According to RPBE, gold at the Σ3 (112)[1-10] symmetric tilt grain boundary in fcc copper (one solute atom per 0.63 nm²) (remark: the same calculation in r2SCAN missed its lab check) has a ΔE_seg for the most stable segregation site, bulk Cu substitutional reference (negative = attractive) of -0.18 eV.